DFT (r2SCAN) predicts that B1 scandium nitride ((110) plane strained biaxially by +3%, remaining dimensions unchanged) has a lowest optical phonon at the zone centre (negative if imaginary) of 209.4 cm⁻¹.
DFT (LDA) gives Sn3STe5 (P3m1) a density of states within about 0.2 eV of the Fermi level of 0.529 states/eV per atom.
RPA@r2SCAN gives Ta2WB6 (R-3m) a formation energy of -0.46 eV/atom.
DFT (PBEsol) predicts that Mg3VO4 (P2/c) has a shear modulus (Hill average) of 109.0 GPa, a Young's modulus (Hill average) of 268.6 GPa, a largest spin moment on one atom of 2.012 μB, a Poisson's ratio (Hill average) of 0.232 and a longitudinal speed of sound in a polycrystal of 8.650 km/s.
BEEF-vdW gives Zn2ScPd2 (C2/m) a lowest optical phonon at the zone centre (negative if imaginary) of 82.48 cm⁻¹.
vdW-DF3-opt1 predicts that NiIn2 (Fm-3m) (-1% biaxial strain in the (001) plane) has a density of states within about 0.2 eV of the Fermi level of 0.429 states/eV per atom, a mean Fermi velocity of 9.908 10⁵ m/s, an energy relative to the unstrained cell of 2.127 meV/atom and a mean in-plane stress, positive in tension of -1.684 GPa.
DFT (r2SCAN) predicts that CdSbP (C2) (uniaxial strain ε = +0.5% along [100]) (remark: without LO-TO splitting) has a highest zone-center phonon of 419 cm-1.
TASK predicts that Fr2Tl3InCl6 (Amm2) has an electron effective mass of 0.75 m_e.
HISS predicts that Ga2AsSb (P3m1) has a theoretical smallest direct gap of 0.555 eV. When GaAs0.5Sb0.5 (alloy, F-43m) is measured, the band gap is 0.81 eV.
HSE06+D3(BJ) predicts that Na2ThBr6 (P-31m) has a bulk modulus of 14 GPa.
DFT (r2SCAN) gives Hf2GaBi3 (P-4m2) a lattice constant a of 4.047 Å, a lattice constant c of 8.830 Å, a density of 12.10 g/cm³, a mean distance to the nearest neighbour of 2.988 Å, a shortest distance from Ga to its first shell of neighbours of 2.862 Å and a longest distance from Ga to its first shell of neighbours of 3.048 Å.
hybrid DFT (HSE06) predicts that paramontroseite vanadium dioxide (Pnma) ((001) plane strained biaxially by +2%, remaining dimensions unchanged) has a largest spin moment on one atom of 0.904 μB, an energy relative to the unstrained cell of 10.21 meV/atom and a mean in-plane stress, positive in tension of 7.647 GPa.
DFT (r2SCAN) gives InAl2As2Bi (P3m1) a formation energy of -0.32 eV/atom.
DFT (LDA) gives AgScS2 (P-4m2) (remark: doubtful: it includes the strain energy of another functional's geometry) a formation energy of -1.15 eV/atom.
HSE06+D3(BJ) gives La2InSbTe6 (Cm) a theoretical band gap of 0.82 eV.
r2SCAN+D3(BJ)+SOC gives ZrNbSb (I4/mmm) a formation energy of -0.66 eV/atom.